Computed values

SnPt<sub>3</sub>S<sub>8</sub> [P-3m1, trigonal] by PBE+D3(BJ) (remark: doubtful: the gap is so narrow that the bands may be inverted) => hole mass (harmonic mean over directions) 0.384 m_e
InGaN2 [P3m1], (11-20) surface, 8.5 Å film by DFT (PBE) => surface energy 1.19 J/m²